First-principles data

* Ru4Co, slab model of the (0001) surface, roughly 11 Å in thickness, a {111} face of the cubic parent, outermost ruthenium substituted with iron: HSE calculated energy band gap 0.00 eV